formula  symmetry  case  theory  remark  average electron effective mass [m_0]  lab value
wurtzite gallium phosphide  P63mc  [1-100]–[11-20] shear strain: +3.38%  r2SCAN  -  0.33  GaP (F-43m): electron mass = 0.25 m_e (n-type, cyclotron mass, B along [100], pulsed-field cyclotron resonance)
tetragonal AuSr2LiO4  P4/mmm  biaxial ε_∥ = +2%, (001) plane  WC  -  0.97  -
triclinic C6H8B2O4  P-1  (010) plane strained biaxially by +2.4%, remaining dimensions unchanged  r2SCAN+D3(BJ)  -  1.38  -
rhombohedral hexabromodisilane (SiBr3)  R-3  -  r2SCAN+D3(BJ)  doubtful: two programs disagree under rev-vdW-DF2  1.44  -
orthorhombic Sn3SiO8  C222  -  mBJ  -  0.34  -
huntite-type Al3YB4O12  -  pressurized to 8 GPa  HSE06  -  1.90  -
monoclinic C8H6S2  P21/c  +0.75% strain applied along the [001] axis  SCC-DFTB+LJ (tight binding)  -  7.53  -
tetragonal HgCd2MgS4  I-42m  +0.8% strain applied along the [100] axis  revTPSS  -  0.16  -